Calculations on ZrCo3Al2 (space group P4/mmm) with PBEsol yield an average volume per atom of 12.6 Å³ per atom.

With PET-OMat-S (machine-learned potential), we obtain for Hg2 Pb1 Se5 Zn2 (space group R3m, no. 160) an average volume per atom of 29.3 Å³ per atom.

With HSE06, we obtain for Au1 Fe4 Ti5 (space group P4/mmm, no. 123) an average volume per atom of 13.5 Å³ per atom.

With r2SCAN, we obtain for Ag2 Ge3 (space group P63/mmc, no. 194) (remark: doubtful: it relaxed to a cell whose proportions differ from the given one's by over 8%) an average volume per atom of 20.2 Å³ per atom.